* pyrochlore indium digermanate, rhodium incorporated on the germanium sublattice, 1 in 8: r2SCAN (remark: doubtful: the run may have ended in a false, metastable or unconverged electronic or spin state) largest atomic spin magnetic moment 0.558 Bohr magnetons
* trigonal CoAg2Cu3(10-10) surface in P-3m1, 4.6 Å film: PBEsol magnetic moment 0.30 μ_B/atom
* hexagonal Ti4GaC2As(11-20) surface in P-6m2, 4.6 Å film: r2SCAN near-Fermi-level density of states (DOS, window half-width ≈ 0.2 eV) 0.555 states/eV per atom
* tetragonal LaRhBN in P4/nmm, gadolinium incorporated on the lanthanum sublattice, 1 in 8: r2SCAN near-Fermi-level density of states (DOS, window half-width ≈ 0.4 eV) 0.192 states/eV per atom, DOS spin polarization near E_F -0.07 %, total spin moment per cell 7.02 Bohr magnetons, largest atomic spin magnetic moment 6.968 Bohr magnetons
* O1-nickel(IV) oxide in P-3m1: rev-vdW-DF2 median optical excitation energy 2.320 eV
* monoclinic LiH3O2 in C2/m, phosphorus incorporated on the oxygen sublattice (3-fold site), 1 in 16: HSE06+D3(BJ) calculated largest eigenvalue gap in the neighborhood of the Fermi level 2.538 eV, calculated E_gap (HOMO-LUMO) 2.000 eV, total spin moment per cell 1 Bohr magnetons, largest atomic spin magnetic moment 0.114 Bohr magnetons
* 2H-tantalum disulphide, antimony incorporated on the sulfur sublattice, 1 in 16: r2SCAN+D3(BJ) substitution energy E_sub 2.63 eV
* cubic zinc dioxide in Pa-3, germanium incorporated on the zinc sublattice, 1 in 8: SevenNet-l3i5 (machine-learned potential) substitution energy E_sub 0.15 eV
* orthorhombic CoNi4Ag3 in Cmmm: PBEsol Debye temperature derived from elastic moduli 353.2 K
* thortveitite-type scandium digermanate in C2/m, vanadium incorporated on the germanium sublattice, 12.5% V: PBEsol calculated E_gap (HOMO-LUMO) 0.179 eV
* monoclinic Sb6SeTe8 in C2/m, two-dimensional (2D) nanosheet, 2 layers: HISS electron affinity (EA) 4.24 eV
* lithium niobite (LiNbO2): mBJ calculated largest eigenvalue gap in the neighborhood of the Fermi level 1.887 eV, calculated E_gap (HOMO-LUMO) 1.887 eV